Calculated properties

Compound	Space group	Case	Method	Remark	Result
W4Ir5Zn intermetallic	#123	C_{i}^0 center, 40-atom supercell, referenced to the pure elements	MACE-MPA-0 (machine-learned potential)	-	formation energy 0.6 eV
Mn3Sn intermetallic	#194	(10-10)-oriented surface, 9.3 Å thick layer	GGA-PBEsol	doubtful	work function 4.4 eV